First-principles data

We ran r2SCAN on a Cl-on-O substitution complexed with a Si-on-Zr substitution in monoclinic zirconium oxide in P21/c, #14 (charge +1, on the O site with 3 Zr at 2.05 to 2.16 Å) and found that its Bader effective charge of an individual Zr atom at a distance of 3.3 Å from the defect center is 2.62 e, its Bader effective charge of an individual O atom at a distance of 3.3 Å from the defect center is -1.35 e, its Bader effective charge of an individual Zr atom at a distance of 3.5 Å from the defect center is 2.60 e, its Bader effective charge of an individual O atom at a distance of 3.6 Å from the defect center is -1.30 e, its Bader effective charge of an individual O atom at a distance of 3.9 Å from the defect center is -1.29 e and its Bader effective charge of an individual O atom at a distance of 4.0 Å from the defect center is -1.31 e.